First-principles data

harmonic transition-state theory on rev-vdW-DF2 run on dissociation of adsorbed Ru(acac)2(CO)2 into Ru(acac)(CO)2* and acac* on ruthenium(0001) bearing a CO precoverage of 5.7 nm⁻², 1.59 nm² cell, acac: acetylacetonate (remark: this method missed its lab check on clean surfaces' barriers; a lower path may have been missed; any barrier to entering the layer is left out; DFT didn't follow the whole path; may be too fast, as any rise to the separated fragments isn't counted) finished: log10(reaction probability per collision from the gas) at 300 °C, site blocking by the layer ignored = 0.0
harmonic transition-state theory on r2SCAN+rVV10//rev-vdW-DF2 run on NH3* → NH2* + H* on Mo(321) precovered with 3.6 N(CH3)2/nm², 1.11 nm² surface supercell (remark: the same calculation in rev-vdW-DF2 missed its lab check on clean surfaces' barriers; any barrier to entering the layer is left out) finished: log10(reaction probability per collision from the gas) at 300 °C, site blocking by the layer ignored = -1.2